DFT results

crystal & symmetry & functional & real part of the dielectric function at 633 nm & absorptive part ε$_2$ of the complex permittivity for 633 nm light \\
\hline
CoFeMnSi & #216 & r²SCAN & 2.0 & 24 \\
Hf5NbZn4 & P4/mmm & r²SCAN & 4.6 & 25 \\
Co$_2$CaN$_2$ & #140 & r²SCAN & 4.2 & 16 \\
Zn$_3$RhNi & #63 & r²SCAN & -5.1 & 18 \\